compound, symmetry, experimental value, theory, result
monoclinic CrLuSeS, "Cm, #8", -, DFT (r2SCAN), electron band mass 0.80 m_0
cubic SnSc₃C, "Pm3̄m, #221", -, DFT-PBEsol, intrinsic (phonon-limited) resistivity along the easy transport direction at room temperature 23.15 μΩ cm; electrical resistivity anisotropy ratio (max/min) 1.00; electrical resistivity of a square nanowire 8 nm wide at room temperature 54.7 μΩ cm
In5Sn3, P21/m, -, DFT (r2SCAN), enthalpy of formation 0.0 eV atom⁻¹
LiPd2H2, I4/mmm, -, DFT (r2SCAN), enthalpy of formation -0.3 eV atom⁻¹
chalcopyrite copper aluminium disulphide, -, -, DD-r2SCANH with spin-orbit coupling, minimum direct energy gap less the fundamental gap with the dielectric-dependent hybrid DD-r²SCANH 0.00 eV
Cs2Te2O5, Amm2, -, hybrid DFT (HSE06), cell volume per atom 23 Å^3/atom
half-Heusler HfIrSb, F-43m, -, hybrid DFT (HSE06), computed VBM–CBM gap 1.8 eV
monoclinic TiSiSe₄, "C2/m, #12", -, r2SCAN+rVV10, computed VBM–CBM gap 0.6 eV
tetragonal caesium tin iodide, "P4/mbm, #127", -, r2SCAN+rVV10, hole effective mass in the heaviest direction 0.10 m_0; vertical energy spacing from the valence band edge to the next band below 1.51 eV; smallest vertical gap to the next band up among states near the conduction band edge 0.20 eV; minimum splitting between the top two valence bands near the VBM 1.40 eV
hexagonal CsV₃O₁₂Te₂, "P6₃, #173", -, DFT (r2SCAN), "algebraically smallest principal piezoelectric strain constant under a polar-axis field 0.2 pC/N; largest squared coupling factor of the thickness-shear mode 0.4 %; largest thin-film transverse piezoelectric coefficient e31,f 0.49 C/m²; maximum piezoelectric energy-harvesting FOM (e31,f)²/(ε_0ε_r) 2.5 GPa"
AgCaF3, R3c, -, hybrid DFT (HSE06), computed VBM–CBM gap 4.3 eV
monoclinic Zr₂Sc₃Cs₃S₁₀, "Cm, #8", -, r2SCAN+rVV10, cell volume per atom 28 Å^3/atom
Li4ZnAl3, P-4m2, -, DFT (r2SCAN), cell volume per atom 15 Å^3/atom
hexagonal AlMgB₄, "P6/mmm, #191", -, DFT (r2SCAN), enthalpy of formation -0.2 eV atom⁻¹
orthorhombic ScCuPbS₃, "Cmcm, #63", -, hybrid DFT (HSE06), computed smallest direct gap 2.36 eV
monoclinic BiLi₂SbS₄, "C2, #5", -, hybrid DFT (HSE06), enthalpy of formation -0.7 eV atom⁻¹
rhombohedral LiAsCl₆, "R3̄, #148", -, r2SCAN+rVV10, cell volume per atom 22 Å^3/atom
LaRuH4, Ama2, -, "r2SCAN+rVV10, from the Fermi surface", direction-averaged plasma frequency 3.32 eV
CsBO2, R-3c, -, r2SCAN+rVV10, net spin moment 0.0 Bohr magnetons per atom
tetragonal RuTi₂, "I4/mmm, #139", -, DFT (r2SCAN), enthalpy of formation -0.6 eV atom⁻¹
hexagonal CuMn₂Sr₂As₃, "P6₃/mmc, #194", -, hybrid DFT (HSE06), computed smallest direct gap 1.48 eV
cubic indium monobromide, "Fm3̄m, #225", "InBr (orthorhombic, Cmcm): density = 4.96 g/cm³ (298 K)", r2SCAN+rVV10, mass per unit volume 4.60 g cm⁻³; E_coh per atom 2.73 eV atom⁻¹
tetragonal AuRbO, "I4/mmm, #139", -, hybrid DFT (HSE06), computed VBM–CBM gap 2.7 eV
cubic ScTl₂NaCl₆, "Fm3̄m, #225", -, DFT (r2SCAN), mass per unit volume 4.21 g cm⁻³; E_coh per atom 3.60 eV atom⁻¹